crystal  case  theory  remark  In 3d binding energy relative to the average for indium in the defect-free film [eV]
amorphous InGaZnO4 of low density (4.75 g/cm³)  In atom (neighbours O at 2.03, 2.08, 2.10, 2.27 and 2.34 Å; nearest metal Zn at 2.93 Å; 2.61 Å from the defect) at interstitial H (charge +1; as a hydroxyl; nearest metals In at 2.6 Å, In at 2.6 Å, In at 3.0 Å, Ga at 3.0 Å and Zn at 3.3 Å)  HSE06 ΔSCF on r²SCAN geometries  not checked against measurements; a learned potential made the glass; without the cell's charged background, about 0.2 eV higher per unit of positive charge  0.05